First-principles data

crystal  symmetry  theory  result
hexagonal RbCa(CO₃)F  P-6m2  r²SCAN  conduction-band density-of-states effective mass 0.57 m_0; effective density of states in the conduction band at 300 K 1.1e+19 per cm³; CB1–CB2 separation 1.59 eV; effective mass of a hole (m*h) 1.7 m_0; hole DOS effective mass 4.5 m_0; valence band effective density of states Nv at 300 K 2.4e+20 per cm³
orthorhombic RbPu₂O₇  Imma  r²SCAN  conduction-band density-of-states effective mass 4.0 m_0; effective density of states in the conduction band at 300 K 2e+20 per cm³; separation between the lowest conduction band and the next one of the same spin 0.23 eV; energy distance to the bottom of the conduction band of opposite spin 0.44 eV; effective mass of a hole (m*h) 4.0 m_0; hole DOS effective mass 3.3 m_0
monoclinic Cs₅ClF₄  C2/m  r2SCAN+rVV10  conduction-band density-of-states effective mass 0.55 m_0; effective density of states in the conduction band at 300 K 1e+19 per cm³; CB1–CB2 separation 0.64 eV; effective mass of a hole (m*h) 7.9 m_0; hole DOS effective mass 12 m_0; valence band effective density of states Nv at 300 K 1e+21 per cm³
BaGa2UBr8  P2/m  r2SCAN+U  conduction-band density-of-states effective mass 9.0 m_0; effective density of states in the conduction band at 300 K 6.8e+20 per cm³; separation between the lowest conduction band and the next one of the same spin 0.06 eV; energy distance to the bottom of the conduction band of opposite spin 1.05 eV; effective mass of a hole (m*h) 2.3 m_0; hole DOS effective mass 1.5 m_0